When CoSi thermal ALD (Co(TMEDA)Cl2 → SiH3N(CH3)2) on Co/Si-terminated CoSi(100) (doses: 10 Pa for 2 s then 100 Pa for 10 s, with 5 s purges, tmeda: tetramethylethylenediamine) is calculated with a mean-field microkinetic model on RPBE//rev-vdW-DF2 (worse than guessing on published processes) (remark: this model missed its lab check; growth from the precursor alone may be false; the precursor already loosens a ligand as it lands; the model has no sink for the precursor's carbon, so any that stays limits growth; some by-products' volatility is assumed; self-limited growth, off the film's composition, with solid C favoured; the amount may depend on the film's assumed reach), the net per-cycle Co growth at 200 °C is 9.9 atoms/nm² and the net per-cycle Si growth at 200 °C is 20 atoms/nm². When thermal ALD of CoSi2 on Si-terminated CoSi2(111) from CoCp(CO)2, then SiCl4, then H2 (doses: 10 Pa for 2 s then 100 Pa for 10 s then 100 Pa for 10 s, with 5 s purges) is calculated with a mean-field microkinetic model on rev-vdW-DF2 (worse than guessing on published processes) (remark: this model missed its lab check; growth from the precursor alone may be false; the model has no sink for the precursor's carbon, so any that stays limits growth; self-limited growth, off the film's composition, with solid C favoured; not yet steady), the net per-cycle Co growth at 400 °C is 0.38 atoms/nm² and the net per-cycle Si growth at 400 °C is 0.031 atoms/nm².